Calculated properties

CrRh2Ge (I4/mmm) was studied in HSE06, where its largest spin moment on one atom equals 3.187 μB.

CoCl2 (Fm-3m, no. 225) was studied in M08-SO (remark: not the ground state), where its largest spin moment on one atom equals 2.746 μB. In experiments on CoCl2 (rhombohedral, R-3m), the ordered moment is 3.1 μB (for Co, neutron diffraction).

Pb2NiF6 (P-3m1, no. 164) was studied in MN15, where its largest spin moment on one atom equals 1.751 μB.

Within PBEsol, NiNbGe2 (P4/nmm, no. 129) (spins antiparallel between neighbouring (100) planes) is found to have a largest spin moment on one atom of 0.000 μB and an energy relative to the ferromagnetic start of 5.03 meV per Ni atom.

Within r2SCAN, Li2MnCl4 (I-4, no. 82) (++− spin pattern) is found to have a largest spin moment on one atom of 4.373 μB and an energy relative to the parallel start of -0.296 meV per Mn atom.

Within TPSSh, BaVI4 (P2/m, no. 10) (++− spin pattern) is found to have a largest spin moment on one atom of 2.652 μB and an energy relative to the parallel start of -0.410 meV per V atom.

Within r2SCAN+rVV10, C4H16Cl4FeN2 (P21/c, no. 14) (under an applied pressure of 2 GPa) is found to have a largest spin moment on one atom of 3.463 μB.

ZnMoF6 (R-3, no. 148) was studied in PBEsol, where its largest spin moment on one atom equals 1.655 μB.